Simulation summary

Compound & Space group & Method & Remark & Highest optical phonon frequency at Γ [cm-1] \\
\hline
ordered Ta$_{0.5}$Nb$_{0.5}$C & Pm & PET-OMAD-S (machine-learned potential) & without LO-TO splitting & 754 \\
In$_{2}$AlAs$_{3}$ & P-3m1 & GGA-PBEsol & without LO-TO splitting & 228 \\